HSE06//r2SCAN+rVV10 gives 4H-SiC(000-1) with one H on each top C atom, after adsorbing 12.2 H per nm² (in-plane supercell area: 0.98 nm2) (remark: a rebuilt layer, which a real surface needn't reach; on the hexagonally stacked one of this polytype's two terraces; r2SCAN+rVV10 missed its lab check on level shifts) a ΔV_vac relative to the unmodified surface, referenced to the bulk-like potential in the slab interior of 0.71 eV.